Relaxed structures from a DFT study of these cases:
- an O vacancy with added H near the interface of Al2O3 on Ga-terminated GaAs(001)
- an O vacancy near the interface of Al2O3 on Ga-terminated GaAs(001)

They can include metastable forms and reference structures, such as a clean host or a free molecule. Learned potentials proposed many of the starting structures, and made any amorphous part.

A periodic cell (Al56As48Ga56H3O94, charge -1), relaxed in HSE06:
257
Lattice="11.3358 0 0 0 11.3358 0 -0.0466 0.1965 31.2178" pbc="T T T"
O 1.729 4.078 0.249
Ga 8.677 8.702 0.155
Ga 2.578 8.828 0.221
Ga 8.17 2.749 0.257
Ga 5.81 5.513 0.324
Ga 0.144 11.26 0.313
Ga 5.269 0.475 0.474
Ga 2.872 2.904 0.97
As 9.824 4.295 1.383
As 1.267 7.156 1.468
As 7.081 7.273 1.489
As 4.112 10.056 1.698
As 9.906 10.059 1.739
As 1.35 1.333 1.917
As 6.968 1.462 1.87
As 4.378 4.446 1.949
Ga 8.473 5.745 2.916
Ga 11.233 2.97 2.985
Ga 2.703 5.848 3.031
Ga 5.622 8.609 3
Ga 11.307 8.535 3.052
Ga 8.459 0.048 3.192
Ga 5.71 2.971 3.328
Ga 2.799 11.346 3.297
As 1.342 4.349 4.443
As 9.861 7.125 4.444
As 9.861 1.565 4.502
As 4.176 7.229 4.457
As 7.011 9.96 4.527
As 4.215 1.51 4.61
As 7.148 4.439 4.565
As 1.335 9.923 4.583
Ga 11.273 0.101 5.913
Ga 2.751 2.95 5.938
Ga 11.282 5.746 5.9
Ga 5.604 5.807 5.896
Ga 8.457 8.538 5.91
Ga 5.639 0.079 5.981
Ga 8.494 2.958 5.972
Ga 2.8 8.577 5.978
As 4.205 4.367 7.321
As 1.364 7.147 7.344
As 9.865 9.998 7.316
As 1.354 1.503 7.351
As 7.057 1.53 7.351
As 9.901 4.355 7.38
As 7.023 7.173 7.359
As 4.208 10.007 7.38
Ga 8.474 0.097 8.745
Ga 2.783 0.089 8.784
Ga 5.62 2.944 8.759
Ga 11.29 2.917 8.792
Ga 8.444 5.749 8.783
Ga 2.796 5.763 8.767
Ga 5.628 8.599 8.797
Ga 11.289 8.585 8.754
As 4.22 1.512 10.17
As 9.863 1.495 10.196
As 1.385 4.341 10.165
As 7.034 4.336 10.212
As 4.194 7.187 10.197
As 9.857 7.184 10.178
As 1.375 9.98 10.191
As 7.066 10.037 10.163
Ga 5.658 0.103 11.592
Ga 2.796 2.928 11.575
Ga 8.437 2.893 11.646
Ga 5.621 5.79 11.62
Ga 11.291 5.752 11.571
Ga 8.456 8.625 11.604
Ga 11.288 11.401 11.597
Ga 2.788 8.582 11.668
As 1.403 1.476 12.956
As 4.187 4.349 12.981
As 9.908 4.32 12.98
As 1.342 7.129 13.043
As 6.986 7.287 13.017
As 4.273 10.031 13.018
As 9.894 9.993 13.045
As 7.02 1.471 13.097
Ga 8.472 5.834 14.267
Ga 2.892 0.155 14.391
Ga -0.009 2.853 14.39
Ga 5.555 2.954 14.443
Ga 2.783 5.71 14.461
Ga -0.002 8.605 14.491
Ga 8.454 11.341 14.507
Ga 5.553 8.624 14.598
As 7.027 4.466 15.629
As 9.855 1.499 15.83
As 9.901 7.101 15.831
As 1.591 9.991 15.783
As 4.099 1.636 15.937
As 1.404 4.199 15.861
As 3.991 7.221 15.91
As 7.1 9.984 16.081
Ga 8.967 3.625 16.78
Ga 0.224 0.226 16.971
Ga 10.847 5.115 17.049
Ga 5.63 5.855 17.055
Ga 5.693 0.351 17.205
Ga 8.232 8.045 17.338
Ga 2.397 2.701 17.586
Ga 2.693 8.708 17.708
O 6.682 7.204 17.948
H 1.015 7.935 18.025
H 5.019 4.827 18.08
O 1.309 1.232 18.194
O 6.237 1.747 18.386
O 11.168 10.44 18.431
O 8.594 3.52 18.57
O 4.731 11.003 18.639
O 4.279 8.322 18.686
Al 11.111 8.754 18.847
O 11.166 4.949 18.911
O 9.467 8.016 18.855
O 2.804 3.849 18.996
O 2.309 9.982 19.241
Al 7.458 2.438 19.524
Al 5.847 7.589 19.567
Al 1.125 11.307 19.572
Al 5.358 0.823 19.806
Al 9.963 3.792 19.793
Al 4.03 9.712 19.81
Al 4.38 3.95 20.091
Al 1.329 4.708 20.082
O 6.34 3.803 20.181
O 1.853 6.568 20.239
O 4.967 6.104 20.284
O 6.981 0.61 20.412
O 0.306 3.102 20.414
O 7.396 6.877 20.376
O 9.028 2.309 20.465
O 6.078 9.194 20.498
O 4.373 2.146 20.587
Al 8.919 7.663 20.575
O -0.016 8.608 20.608
O 10.904 11.287 20.793
O 9.024 4.903 20.916
Al 7.204 5.206 20.86
O 1.895 0.851 21.04
Al 3.454 6.676 21.01
O 8.745 9.328 21.115
O 4.396 10.952 21.122
O 3.759 8.438 21.196
Al 7.322 10.426 21.244
O 3.104 4.636 21.256
Al 9.72 1.103 21.408
Al 0.576 7.061 21.406
O 0.3 5.284 21.634
Al 10.38 9.815 21.621
Al 3.526 1.037 21.688
Al 0.918 2.157 21.729
O 9.913 7.129 22.055
Al 5.014 9.251 22.226
O 8.64 11.474 22.311
Al 9.999 5.261 22.412
O 6.774 5.221 22.583
O 10.771 1.798 22.678
O 2.082 2.823 22.873
O 3.518 6.529 22.905
O 6.485 10.279 22.887
Al 2.948 4.492 23.024
O 1.056 7.677 23.013
O 6.013 7.854 23.057
O 6.695 2.105 23.271
Al 5.366 6.172 23.32
O 3.983 0.851 23.398
O 9.037 3.855 23.363
O 10.747 9.671 23.353
Al 7.246 3.791 23.528
O 4.608 4.371 23.606
O 3.72 9.411 23.6
Al 7.67 0.326 23.781
Al 10.667 7.628 23.828
Al 2.658 7.916 23.766
Al 9.847 2.449 24.035
O 10.648 5.831 24.036
Al 7.112 8.863 24.098
Al 5.324 1.618 24.24
O 1.49 0.7 24.287
Al 3.068 10.909 24.423
Al 0.375 10.684 24.479
Al 1.53 2.602 24.62
O 2.023 4.48 24.59
O 8.216 10.183 24.643
O 8.781 7.807 24.693
O 8.757 1.391 24.87
O 11.153 3.089 25
O 1.757 9.708 25.009
O 5.277 6.269 25.08
O 6.403 0.507 25.211
O 6.792 4.19 25.174
Al 4.978 4.447 25.386
Al 10.882 4.813 25.407
O 4.646 2.64 25.483
O 2.337 7.202 25.469
Al 9.486 9.371 25.51
O 11.028 8.169 25.58
O 6.091 8.943 25.632
O 10.607 10.774 25.837
O 3.978 11.395 25.909
Al 2.251 5.485 26.029
Al 1.343 8.48 26.213
O 9.392 5.127 26.339
Al 5.84 7.319 26.333
Al 5.634 10.523 26.349
Al 7.776 1.153 26.421
O 2.021 2.304 26.382
Al 8.959 7.09 26.501
Al 3.692 1.72 26.58
Al 7.592 4.566 26.711
O 3.757 4.867 26.662
O 0.627 5.249 26.756
O 7.333 6.496 26.809
O 7.919 2.78 27.056
O 8.884 8.899 27.11
O 4.612 7.232 27.594
Al 10.529 11.08 27.561
O 6.665 11.493 27.612
O 2.084 9.024 27.747
O 9.061 0.673 27.815
Al 0.859 2.296 27.772
O 6.059 4.525 27.822
O 4.82 9.846 27.833
O 0.688 0.555 28.028
O 10.676 3.159 28.002
O 9.938 6.906 28.002
Al 10.412 5.172 28.092
O 4.35 1.681 28.194
Al 4.523 5.534 28.267
Al 9.015 2.662 28.435
Al 3.743 8.547 28.379
O 11.009 9.7 28.523
Al 4.851 11.327 28.744
O 8.641 4.513 28.763
Al 9.666 8.539 28.76
Al 1.428 10.359 28.908
O 1.86 2.831 29.12
O 3.073 5.349 29.155
Al 7.701 11.456 29.206
Al 6.969 4.873 29.294
O 3.032 11.296 29.273
Al 3.144 1.717 29.513
O 0.116 5.349 29.579
O 5.714 6.055 29.737
O 8.423 9.844 29.718
Al 1.724 4.567 29.793
O 8.297 1.851 29.884
O 3.507 8.479 30.055
O 6.014 11.458 30.073
H 10.776 0.976 30.409
O 9.793 7.725 30.47
O 1.189 10.157 30.697
O 6.917 4.236 30.927
O 3.941 1.969 31.041
Ga 10.869 6.259 31.13

A periodic cell (Al56As48Ga56H3O94, charge +2, net moment 1 μB), relaxed in HSE06:
257
Lattice="11.3358 0 0 0 11.3358 0 -0.0466 0.1965 31.2178" pbc="T T T"
Ga 8.714 8.711 0.153
Ga 2.676 8.828 0.225
Ga 8.239 2.782 0.288
Ga 0.194 11.276 0.296
Ga 5.789 5.462 0.356
Ga 5.349 0.499 0.48
Ga 3.012 3.046 0.869
As 9.866 4.351 1.403
As 7.07 7.301 1.433
As 1.32 7.19 1.467
As 4.145 10.123 1.696
As 9.943 10.1 1.719
As 1.4 1.505 1.779
As 7.014 1.512 1.886
As 4.443 4.476 2.073
Ga 8.486 5.819 2.899
Ga 11.273 3.037 2.991
Ga 0.017 8.591 3.036
Ga 5.653 8.669 2.974
Ga 2.737 5.914 3.057
Ga 8.508 0.096 3.181
Ga 2.809 0.152 3.215
Ga 5.782 2.995 3.395
As 9.88 7.205 4.429
As 9.891 1.636 4.485
As 1.361 4.426 4.453
As 4.204 7.319 4.45
As 1.362 10.047 4.527
As 7.034 10.029 4.506
As 4.226 1.575 4.616
As 7.195 4.521 4.581
Ga 11.295 0.188 5.891
Ga 2.772 3.039 5.93
Ga 11.293 5.831 5.891
Ga 5.626 5.898 5.879
Ga 8.476 8.626 5.887
Ga 2.823 8.698 5.931
Ga 5.66 0.148 5.963
Ga 8.536 3.038 5.967
As 1.357 1.606 7.335
As 7.068 1.62 7.339
As 4.21 4.481 7.307
As 1.378 7.272 7.307
As 7.031 7.279 7.344
As 9.865 10.105 7.295
As 9.916 4.444 7.386
As 4.223 10.103 7.372
Ga 2.786 0.2 8.738
Ga 8.479 0.194 8.739
Ga 5.623 3.057 8.716
Ga 2.801 5.892 8.736
Ga 8.445 5.857 8.744
Ga 11.291 8.7 8.706
Ga 11.301 3.01 8.786
Ga 5.646 8.711 8.781
As 4.199 1.641 10.125
As 1.371 4.482 10.144
As 9.862 7.3 10.135
As 9.87 1.591 10.21
As 7.015 4.47 10.179
As 4.186 7.331 10.191
As 1.354 10.117 10.153
As 7.08 10.132 10.187
Ga 5.635 0.246 11.522
Ga 2.767 3.051 11.515
Ga 11.269 5.891 11.539
Ga 11.293 0.155 11.612
Ga 8.432 3.043 11.578
Ga 5.623 5.939 11.582
Ga 2.752 8.744 11.612
Ga 8.493 8.7 11.599
As 4.126 4.518 12.909
As 7.006 1.635 12.999
As 1.345 1.663 12.96
As 9.86 4.497 12.966
As 1.289 7.308 13.033
As 7.048 7.351 13.045
As 4.192 10.226 12.958
As 9.95 10.02 13.104
Ga 8.434 0.12 14.327
Ga 5.57 3.18 14.281
Ga 2.856 0.383 14.36
Ga 11.237 3.052 14.361
Ga 2.657 5.833 14.364
Ga 8.526 5.941 14.422
Ga 5.608 8.855 14.378
Ga 11.26 8.537 14.675
As 4.212 7.227 15.613
As 9.752 1.615 15.723
As 7.007 4.538 15.693
As 4.126 1.955 15.805
As 1.558 10.236 15.832
As 1.226 4.456 15.89
As 7.027 10.203 15.874
As 9.773 7.13 16.22
H 3.336 7.957 16.59
Ga 5.837 0.722 16.938
Ga 0.129 0.489 16.964
Ga 8.159 2.926 17.048
Ga 5.589 5.913 17.091
Ga 2.512 3.065 17.408
Ga 10.769 5.115 17.453
Ga 8.005 8.455 17.52
Ga 3.082 10.289 17.722
O 1.315 1.714 17.901
O 6.878 1.9 18.012
H 4.779 4.986 18.046
O 9.36 3.905 18.072
O 6.461 7.302 18.062
O 4.677 11.247 18.125
O 11.042 11.151 18.665
O 3.865 9.043 18.912
O 2.901 3.843 19.109
O 0.109 4.6 19.141
O 2.142 10.828 19.253
Al 1.059 0.91 19.471
O 9.852 8.433 19.471
Al 5.129 10.352 19.576
Al 9.976 3.487 19.704
Al 10.915 9.771 19.738
Al 6.753 1.956 19.848
Al 6.078 7.349 19.79
O 6.354 3.813 20.067
O 6.553 11.447 20.117
O 8.566 2.128 20.228
O 11.068 2.051 20.238
Al 4.454 3.84 20.216
Al 1.564 4.644 20.197
Al 2.728 9.44 20.267
O 4.949 6.14 20.407
O 7.631 6.678 20.402
O 0.99 8.955 20.522
O 6.052 9.026 20.451
O 4.731 2.091 20.608
O 1.768 6.375 20.571
Al 9.052 7.646 20.773
O 9.197 4.624 20.9
Al 7.43 4.975 20.878
O 1.976 1.336 21.015
Al 9.719 1.117 21.14
O 4.037 10.613 21.065
O 10.402 10.769 21.111
Al 3.44 6.46 21.255
Al 7.181 10.283 21.296
O 3.201 4.533 21.41
Al 0.739 7.486 21.441
O 3.48 8.237 21.383
Al 3.677 1 21.518
O 0.432 4.138 21.655
O 10.367 6.941 21.819
O 8.42 8.99 21.778
Al 0.836 2.378 21.925
O 8.397 0.212 22.157
Al 4.806 9.132 22.293
Al 10.254 4.923 22.356
O 6.866 5.081 22.551
Al 9.529 10.144 22.566
O 10.694 1.603 22.681
O 6.267 10.214 22.845
O 5.944 7.747 22.951
O 2.123 2.807 23.123
O 3.522 6.377 23.102
O 1.137 7.637 23.155
O 4.027 0.722 23.276
O 6.692 2.024 23.276
O 9.121 3.701 23.332
Al 2.985 4.422 23.282
Al 5.444 6.032 23.352
Al 7.344 3.692 23.556
O 10.784 9.572 23.64
O 4.708 4.29 23.671
O 3.698 9.289 23.72
Al 7.604 0.418 23.77
O 10.824 5.638 23.925
Al 7.088 8.814 23.892
Al 10.805 7.443 23.955
Al 2.705 7.768 24.011
Al 9.909 2.325 24.084
Al 5.288 1.488 24.234
O 8.389 10.104 24.199
O 1.57 0.616 24.376
Al 3.101 10.851 24.459
O 8.977 7.72 24.585
Al 0.485 10.625 24.662
Al 1.596 2.542 24.791
O 8.774 1.285 24.871
O 1.996 4.486 24.851
O 11.199 2.958 25.056
O 5.462 6.211 25.087
O 6.473 0.392 25.183
O 6.96 4.122 25.18
O 1.813 9.623 25.192
Al 5.18 4.356 25.434
Al 11.113 4.725 25.414
Al 9.578 9.32 25.398
O 4.754 2.55 25.482
O 6.26 8.923 25.541
O 2.413 7.108 25.689
O 11.107 7.958 25.704
O 10.601 10.75 25.887
O 4.08 11.383 25.863
O 9.551 5.108 26.28
Al 6.033 7.295 26.31
Al 5.708 10.46 26.35
Al 1.387 8.379 26.395
Al 7.828 1.12 26.474
O 2.106 2.224 26.486
Al 2.357 5.419 26.47
Al 9.157 7.057 26.466
Al 3.793 1.688 26.62
O 3.956 4.711 26.627
Al 7.768 4.569 26.729
O 7.517 6.485 26.761
O 0.635 5.136 26.906
O 8.014 2.746 27.045
O 8.955 8.883 27
O 4.8 7.235 27.57
Al 10.553 11.034 27.62
O 6.722 11.453 27.591
O 6.17 4.551 27.732
O 4.868 9.818 27.811
O 9.097 0.641 27.855
Al 0.904 2.25 27.859
O 2.167 8.972 27.871
O 9.987 6.887 28.039
O 0.724 0.509 28.069
O 10.721 3.096 28.077
Al 10.456 5.144 28.107
O 4.456 1.655 28.218
Al 4.57 5.529 28.152
O 2.761 5.641 28.429
Al 3.845 8.482 28.411
Al 9.059 2.632 28.465
O 11.07 9.632 28.513
O 8.649 4.505 28.693
Al 9.691 8.515 28.756
Al 4.893 11.28 28.771
Al 1.488 10.337 28.945
O 1.976 2.893 29.105
Al 7.747 11.438 29.225
Al 6.953 4.806 29.277
O 3.089 11.308 29.283
Al 3.232 1.733 29.528
Al 1.797 4.717 29.565
O 0.116 5.306 29.631
O 5.474 5.769 29.739
O 8.469 9.811 29.673
O 8.317 1.857 29.907
O 3.672 8.452 30.101
O 6.077 11.424 30.076
H 10.814 0.922 30.343
O 9.829 7.731 30.479
O 1.258 10.151 30.716
O 7.026 4.305 30.944
O 4.059 2.015 31.026
Ga 10.905 6.294 31.149
O 2.333 4.635 31.156

A periodic cell (Al56As48Ga56H2O95), relaxed in r2SCAN:
257
Lattice="11.3358 0 0 0 11.3358 0 -0.0466 0.1965 31.2178" pbc="T T T"
Ga 8.706 8.703 0.154
Ga 2.665 8.823 0.222
Ga 8.229 2.772 0.297
Ga 0.182 11.275 0.287
Ga 5.768 5.465 0.367
Ga 5.341 0.495 0.48
Ga 3.005 3.044 0.867
As 9.86 4.347 1.403
As 7.062 7.299 1.435
As 1.316 7.189 1.47
As 4.136 10.12 1.69
As 9.935 10.101 1.712
As 1.392 1.504 1.769
As 7.003 1.505 1.89
As 4.429 4.47 2.078
Ga 8.483 5.821 2.907
Ga 11.272 3.036 2.994
Ga 0.011 8.598 3.036
Ga 5.649 8.674 2.979
Ga 2.734 5.916 3.067
Ga 8.505 0.097 3.184
Ga 2.802 0.155 3.211
Ga 5.776 2.996 3.398
As 9.878 7.213 4.429
As 9.887 1.639 4.484
As 1.356 4.43 4.454
As 4.203 7.325 4.452
As 7.032 10.034 4.507
As 1.357 10.056 4.525
As 4.218 1.578 4.614
As 7.188 4.524 4.581
Ga 11.292 0.198 5.902
Ga 2.772 3.047 5.939
Ga 11.295 5.842 5.898
Ga 5.628 5.907 5.892
Ga 8.476 8.637 5.898
Ga 2.822 8.71 5.933
Ga 5.657 0.156 5.969
Ga 8.536 3.047 5.972
As 1.355 1.619 7.338
As 7.066 1.631 7.334
As 4.208 4.491 7.309
As 1.384 7.285 7.303
As 7.033 7.293 7.347
As 9.864 10.117 7.3
As 9.916 4.456 7.381
As 4.22 10.113 7.368
Ga 2.788 0.213 8.748
Ga 5.626 3.068 8.726
Ga 11.305 8.717 8.716
Ga 8.474 0.212 8.753
Ga 11.301 3.031 8.799
Ga 2.805 5.91 8.751
Ga 8.457 5.876 8.755
Ga 5.642 8.726 8.792
As 4.196 1.658 10.124
As 1.368 4.51 10.147
As 9.881 7.316 10.13
As 9.869 1.613 10.207
As 7.025 4.484 10.168
As 4.193 7.344 10.198
As 1.365 10.133 10.156
As 7.065 10.156 10.185
Ga 2.766 3.079 11.521
Ga 11.293 0.176 11.62
Ga 5.617 0.265 11.55
Ga 8.437 3.07 11.595
Ga 5.642 5.949 11.592
Ga 11.286 5.926 11.578
Ga 8.51 8.734 11.584
Ga 2.76 8.761 11.641
As 1.346 1.693 12.948
As 4.138 4.533 12.906
As 7.003 1.665 12.995
As 9.864 4.524 12.979
As 7.098 7.357 13.008
As 4.194 10.237 12.986
As 1.299 7.348 13.058
As 9.951 10.043 13.075
Ga 8.442 0.139 14.313
Ga 5.55 3.186 14.31
Ga 2.796 0.371 14.385
Ga 11.247 3.08 14.378
Ga 2.71 5.889 14.38
Ga 5.688 8.862 14.357
Ga 8.557 5.99 14.467
Ga 11.293 8.626 14.723
As 4.269 7.298 15.605
As 9.712 1.669 15.726
As 6.974 4.596 15.684
As 4.12 1.928 15.815
As 7.118 10.176 15.849
As 1.453 10.305 15.836
As 1.235 4.506 15.875
As 9.743 7.23 16.249
O 3.174 8.336 16.498
Ga 5.863 0.654 16.875
Ga 0.086 0.533 16.95
Ga 8.107 2.971 17.024
Ga 5.589 5.989 17.119
Ga 2.505 3.093 17.379
Ga 10.737 5.189 17.421
Ga 3.231 9.863 17.602
O 1.303 1.747 17.878
Ga 8.054 8.653 17.858
O 6.845 1.898 17.98
O 9.329 3.936 18.049
H 4.8 5.013 18.05
O 4.792 10.995 17.99
O 6.429 7.354 18.1
O 11.143 11.093 18.676
O 2.878 3.887 19.08
O 0.083 4.633 19.108
O 4.023 8.911 19.081
O 2.315 10.753 19.106
Al 1.209 0.819 19.381
Al 5.177 10.33 19.567
Al 9.98 3.497 19.664
Al 6.748 1.974 19.809
Al 5.995 7.392 19.802
Al 11.078 9.77 19.819
O 6.36 3.831 20.029
O 10.479 8.101 19.963
O 6.55 0.139 20.124
O 8.562 2.127 20.188
O 11.08 2.056 20.212
Al 4.442 3.92 20.179
Al 1.53 4.704 20.167
Al 2.843 9.479 20.319
O 4.909 6.117 20.446
O 7.594 6.695 20.414
O 1.702 6.457 20.531
O 4.703 2.151 20.597
O 6.07 9.04 20.565
O 1.163 9.181 20.745
Al 9.042 7.591 20.846
O 9.189 4.612 20.887
Al 7.429 4.981 20.854
O 1.985 1.271 20.973
Al 9.726 1.123 21.09
O 4.096 10.653 21.079
O 10.361 10.769 21.071
Al 3.368 6.5 21.256
Al 0.541 7.584 21.272
Al 7.208 10.303 21.29
O 3.125 4.567 21.376
Al 3.692 1.022 21.507
O 3.535 8.247 21.476
O 0.414 4.149 21.633
Al 0.821 2.367 21.833
O 8.453 8.999 21.769
O 10.215 6.83 22.047
O 8.406 0.229 22.158
Al 4.878 9.137 22.32
Al 10.238 4.91 22.371
O 6.863 5.068 22.54
Al 9.543 10.171 22.552
O 10.705 1.581 22.658
O 6.324 10.238 22.885
O 5.986 7.737 22.98
O 2.096 2.784 23.067
O 3.495 6.354 23.104
O 1.07 7.614 23.057
Al 2.951 4.411 23.233
O 4.022 0.73 23.28
O 6.686 2.012 23.259
O 9.113 3.674 23.336
Al 5.425 6.027 23.31
Al 7.338 3.676 23.537
O 4.684 4.258 23.621
O 10.78 9.606 23.629
O 3.738 9.289 23.747
Al 7.57 0.37 23.757
Al 10.779 7.329 23.883
Al 2.648 7.786 23.912
Al 7.169 8.755 23.919
O 10.849 5.539 23.991
Al 9.906 2.283 24.062
Al 5.286 1.503 24.212
O 8.408 10.1 24.22
O 1.59 0.616 24.384
Al 3.111 10.837 24.448
O 8.907 7.703 24.578
Al 0.487 10.637 24.632
Al 1.6 2.519 24.754
O 2.026 4.422 24.842
O 8.753 1.267 24.866
O 11.189 2.89 25.077
O 5.443 6.179 25.061
O 1.794 9.594 25.141
O 6.451 0.395 25.194
O 6.928 4.091 25.17
Al 5.135 4.341 25.38
Al 9.614 9.3 25.371
O 4.731 2.539 25.474
Al 11.065 4.644 25.463
O 6.269 8.905 25.549
O 2.377 7.079 25.627
O 11.064 7.924 25.656
O 10.626 10.738 25.891
O 4.056 11.356 25.885
O 9.516 5.064 26.315
Al 6.007 7.273 26.281
Al 1.364 8.35 26.338
Al 5.691 10.436 26.337
Al 2.347 5.396 26.421
Al 7.808 1.109 26.459
O 2.099 2.213 26.48
Al 9.132 7.05 26.455
Al 3.779 1.67 26.614
O 3.955 4.701 26.624
Al 7.724 4.543 26.716
O 7.491 6.465 26.757
O 0.632 5.091 26.916
O 8.963 8.879 26.988
O 7.992 2.733 27.061
O 4.781 7.215 27.552
Al 10.547 11.027 27.614
O 6.701 11.439 27.602
Al 0.899 2.244 27.841
O 6.166 4.531 27.767
O 2.14 8.954 27.831
O 4.858 9.792 27.813
O 9.084 0.627 27.859
O 9.972 6.873 28.033
O 0.718 0.503 28.075
O 10.707 3.077 28.085
Al 10.431 5.126 28.126
Al 4.564 5.512 28.15
O 4.451 1.65 28.215
O 2.76 5.639 28.435
Al 3.818 8.46 28.386
Al 9.044 2.615 28.477
O 11.055 9.629 28.527
Al 9.679 8.506 28.744
O 8.655 4.484 28.754
Al 4.896 11.268 28.756
Al 1.479 10.321 28.93
O 1.965 2.884 29.105
Al 7.735 11.422 29.223
Al 6.954 4.805 29.303
O 3.084 11.292 29.278
Al 3.224 1.722 29.521
Al 1.792 4.711 29.557
O 0.109 5.3 29.637
O 5.474 5.789 29.749
O 8.453 9.792 29.67
O 8.299 1.836 29.919
O 3.634 8.435 30.082
O 6.064 11.409 30.082
H 10.801 0.921 30.342
O 9.821 7.72 30.478
O 1.245 10.146 30.711
O 4.054 2.015 31.022
O 6.995 4.287 30.97
O 2.326 4.635 31.155
Ga 10.901 6.287 31.154
